{"compound": "bare In0.5Ga0.5As(110)", "system": "surface As atom (bonded to 2 Ga and In, and to Hf of the adsorbate; 0.5 Å below the adsorbate-free surface's top heavy atom) beside intact adsorbed HfCl4, coverage 0.69 per nm²", "method": "r²SCAN ΔSCF on r²SCAN+rVV10 geometries", "remark": "its lab check passed, but had no case like this; the alloy is an ordered stand-in; its calibration, in a metal, may not carry over", "binding energy E_b of the arsenic 3d5/2 level with respect to the vacuum level of the surface without adsorbates (calibrated to one measured line) [eV]": 45.71}